Computed values

the reaction Ti(Cp)* → Ti* + (Cp)* on Si/Ti-terminated Ti5Si3(0001)
functional: harmonic transition-state theory on RPBE//rev-vdW-DF2
log10 of the rate constant of the forward reaction in s⁻¹ at 200 °C: -6.3
log10 of the rate constant of the forward reaction in s⁻¹ at 300 °C: -3.1
log10 of the rate constant of the forward reaction in s⁻¹ at 400 °C: -0.8